First-principles data

Crystal & Case & Functional & Remark & Result \\
\hline
one lead atom on free-standing monolayer 1H-TaS$_2$ with one tantalum vacancy & at the saddle point for penetration through the sheet & rev-vdW-DF2 & - & distance from the sheet's mid-plane 1.69 Å; Bader charge of Pb 0.98 e; Hirshfeld moment of Pb 0.00 μB; net spin moment 0 μB; shortest Pb-S distance 2.55 Å; deformation energy of the sheet 1.61 eV \\
Fe adatom on free-standing single-layer hexagonal BN with a four-atom vacancy (one N plus its three nearest neighbours) and 6 O-substituted rim atoms & relaxed adsorption geometry & r²SCAN+rVV10 & this method missed its lab check & distance from the sheet's mid-plane 1.56 Å \\
In (single atom) / free-standing 1L h-BN with tetravacancy (1 N + 3 adjacent atoms missing) & relaxed adsorption geometry & r²SCAN+rVV10 & this method missed its lab check & distance from the sheet's mid-plane 0.01 Å \\
single Y adatom on freestanding graphene with a four-atom hole (one C and its three neighbours) passivated by one H per rim atom (6 rim atoms) & at the saddle point for penetration through the sheet & r²SCAN+rVV10 & - & distance from the sheet's mid-plane 0.00 Å; Bader charge of Y 1.50 e; Hirshfeld moment of Y 0.68 μB; net spin moment 1 μB; shortest Y-H distance 2.18 Å; shortest Y-C distance 2.38 Å \\
single Bi adatom on a free-standing pristine 1T-HfSe$_2$ monolayer & at the saddle point for penetration through the sheet & r²SCAN+rVV10 & - & distance from the sheet's mid-plane 0.97 Å; Bader charge of Bi 0.27 e; shortest Bi-Se distance 2.69 Å; shortest Bi-Hf distance 2.81 Å; deformation energy of the sheet 4.34 eV \\
one V atom on free-standing monolayer h-BN with a single B vacancy whose 3 rim atoms are replaced by O & where it lands & r²SCAN+rVV10 & this method missed its lab check & distance from the sheet's mid-plane 1.73 Å \\
one Na adatom on unsupported monolayer 1H-MoS$_2$ with both S sites of one vertical column occupied by O & at the saddle point for penetration through the sheet & r²SCAN+rVV10 & - & distance from the sheet's mid-plane 0.00 Å; Bader charge of Na 0.81 e; Hirshfeld moment of Na 0.01 μB; net spin moment 1 μB; shortest Na-O distance 2.07 Å; shortest Na-Mo distance 2.33 Å \\
Ga single atom on pristine 1H-phase NbS$_2$ monolayer, free-standing & relaxed adsorption geometry & rev-vdW-DF2 & the same calculation in r2SCAN+rVV10 missed its lab check & distance from the sheet's mid-plane 3.45 Å \\
one Cd atom on free-standing graphene with a four-atom hole (one C and its three neighbours) & where it lands & r²SCAN+rVV10 & this method missed its lab check & distance from the sheet's mid-plane 2.95 Å \\
one Cu atom adsorbed on 4% biaxially tensile-strained free-standing monolayer h-BN with a single B vacancy & at the saddle point for penetration through the sheet & r²SCAN+rVV10 & - & distance from the sheet's mid-plane 0.00 Å; Bader charge of Cu 1.03 e; Hirshfeld moment of Cu 0.82 μB; net spin moment 2 μB; shortest Cu-N distance 1.79 Å; deformation energy of the sheet 0.19 eV \\
one Cr atom on unsupported perfect graphene & relaxed adsorption geometry & r²SCAN+rVV10 & this method missed its lab check & distance from the sheet's mid-plane 2.36 Å \\
one Ag atom on unsupported monolayer h-BN with a hole formed by removing one N and its three neighbours, its 6 rim atoms each bonded to one H & relaxed adsorption geometry & r²SCAN+rVV10 & this method missed its lab check & distance from the sheet's mid-plane 2.42 Å \\
one Mo atom on free-standing single-layer 1H-MoS$_2$ with 3 vacant S columns around one ring & relaxed adsorption geometry & r²SCAN+rVV10 & this method missed its lab check & distance from the sheet's mid-plane 1.39 Å \\
one Ar atom on free-standing monolayer h-BN with a four-atom hole (one N and its three neighbours) whose 6 rim atoms are replaced by O & at the transition state for permeation & r²SCAN+rVV10 & - & distance from the sheet's mid-plane 0.05 Å; lateral distance from the defect's centre 0.02 Å; Bader charge of Ar 0.00 e; shortest distance from the guest Ar to the sheet's O 2.63 Å; widening of the opening (mean in-plane move of the nearest atoms away from the guest) 0.06 Å; largest displacement of an atom of the sheet 0.51 Å \\
single Ti adatom on freestanding graphene with one C vacancy, lattice expanded 4% in both in-plane directions & relaxed adsorption geometry & r²SCAN+rVV10 & this method missed its lab check & distance from the sheet's mid-plane 1.07 Å \\
single Ti adatom on a free-standing pristine 1T-ZrS$_2$ monolayer & relaxed adsorption geometry & r²SCAN+rVV10 & this method missed its lab check & distance from the sheet's mid-plane 2.33 Å \\